Computed values

Task: estimate the DFT (r2SCAN) result for Ti6RuSi2 (P-62m).
Answer: bulk modulus 145 GPa

Q: What does DFT (r2SCAN) give for BaHfSi3O9 (P-6c2, #188)?
A: The bulk modulus is 112 GPa.

Task: estimate the DFT (r2SCAN) result for Sr2Co2CP2 (C2/m, #12).
Answer: bulk modulus 78 GPa

Task: estimate the DFT (r2SCAN) result for Ta5Au (Cmmm).
Answer: bulk modulus 209 GPa